## disordered RuO$_{2}$ layer on Ru(0001), with 3.8 OH per nm² (a model of ruthenium's native oxide), HfCl4 adsorbed on a full inhibitor layer of butanethiol (bound by BuSH + OH* → C4H9S* + H2O; 3.8 per nm²), 1.57 nm² cell, gas at 10 Pa
transition-state theory on optB88-vdW//r²SCAN+rVV10 results
remark: not checked against measurements; its electronic state is in doubt; one patch of a glass that a learned potential made; with estimated vibrations
log10 of the equilibrium fractional coverage by the intact molecule, ignoring reactions (250 °C): -2.9

## non-crystalline HfO$_{2}$ with 6.7 surface OH groups per square nanometer, reaction O-H* + Y(MeCp)3 → O-Y(MeCp)2* + MeCpH (Y(MeCp)3 = tris(methylcyclopentadienyl)yttrium), 1.19 nm² cell, gas at 10 Pa
transition-state theory on rev-vdW-DF2//r²SCAN+rVV10 results
remark: this method missed its lab check on sticking probabilities; a lower path may exist; one patch of a glass that a learned potential made
log10 of the reverse rate constant in s⁻¹ (250 °C): 10.2
log10 of the reaction probability per collision (250 °C): 0.0

## native cobalt oxide, modelled as wurtzite CoO(0001) with 5.7 bridging OH/nm², (1-ethyl-1,4-cyclohexadiene)(ethylbenzene)ruthenium adsorbed, 1.40 nm² cell
optB88-vdW//r²SCAN+rVV10 results
remark: not checked against measurements; crowded by its periodic images; this method nearly closes the oxide's gap
molecular adsorption energy (negative if bound): -1.16 eV

## bare tungsten(110), tetrakis(dimethylamido)hafnium adsorbed on a full inhibitor layer of diethyl disulfide (bound by Et2S2 → 2 C2H5S*; 2.7 per nm²), 1.48 nm² cell
optB88-vdW//r²SCAN+rVV10 results
remark: not checked against measurements
molecular adsorption energy (negative if bound): -0.94 eV

## β-Si$_{3}$N$_{4}$(0001) functionalized with Si-H (6.0 nm⁻²) and NH (6.0 nm⁻²), (cyclopentadienyl)tris(dimethylamido)hafnium adsorbed, 1.50 nm² cell
transition-state theory on optB88-vdW//r²SCAN+rVV10 results
remark: not checked against measurements
Arrhenius activation energy of molecular desorption (250 °C): 0.82 eV
log10 of the rate constant of molecular desorption in s⁻¹ (150 °C): 8.8
log10 of the rate constant of molecular desorption in s⁻¹ (250 °C): 10.7
log10 of the rate constant of molecular desorption in s⁻¹ (350 °C): 12.0
log10 of the rate constant of molecular desorption in s⁻¹ (450 °C): 12.9

## bare TiN(100) slab, reaction 2 PC4H10O3* → PC4H10O2* + PC4H9O3* + HO* at a full inhibitor layer of butylphosphonic acid (bound by BuPO3H2 → PC4H10O3* + ½ H2; 5.6 per nm²), 1.78 nm² cell
transition-state theory on r²SCAN+rVV10 results
remark: this method missed its lab check on layers' densities and losses; with estimated vibrations
Arrhenius activation energy of the forward reaction (250 °C): 2.72 eV
log10 of the prefactor of the forward reaction in s⁻¹ (250 °C): 13.3
log10 of the rate constant of the forward reaction in s⁻¹ (250 °C): -12.8
log10 of the forward rate per site in s⁻¹, ignoring the reverse reaction (250 °C): -12.8

## non-crystalline SiO$_{2}$ with 4.1 surface OH groups per square nanometer, reaction [C10H22Si]H* + RuO4 → [C10H22Si]ORuO2(OH)* at a full inhibitor layer of (dimethylamino)dimethyl(octyl)silane (bound by SiMe2(nOct)(NMe2) + H* → SiC10H23* + C2H7N; 2.8 per nm²), 1.45 nm² cell, gas at 10 Pa
transition-state theory on HSE06-D3(BJ)//r²SCAN+rVV10 results
remark: not checked against measurements; its electronic state is in doubt; one patch of a glass that a learned potential made; the reference layer relaxed to a lower form; the slab has a lower form; with estimated vibrations
Arrhenius activation energy of the reaction from the adsorbed state (250 °C): 0.95 eV
log10 of the rate constant of the reaction from the adsorbed state in s⁻¹ (250 °C): 3.2
log10 of the reverse rate constant in s⁻¹ (250 °C): -9.1
log10 of the reaction probability per collision (250 °C): -7.2

## Si$_{0.5}$Ge$_{0.5}$(100)-(2×1):H (1 H per dimer atom), reaction Si-H* + Si3H8 → Si-SiH(SiH3)2* + H2, 1.22 nm² cell, gas at 10 Pa
transition-state theory on HSE06-D3(BJ)//r²SCAN+rVV10 results
remark: r2SCAN+rVV10 missed its lab check on sticking probabilities; one random arrangement of the alloy; with estimated vibrations
log10 of the net rate per site in s⁻¹, ignoring competing reactions (150 °C): -17.4
log10 of the net rate per site in s⁻¹, ignoring competing reactions (250 °C): -14.0
log10 of the net rate per site in s⁻¹, ignoring competing reactions (350 °C): -11.7
log10 of the net rate per site in s⁻¹, ignoring competing reactions (450 °C): -10.0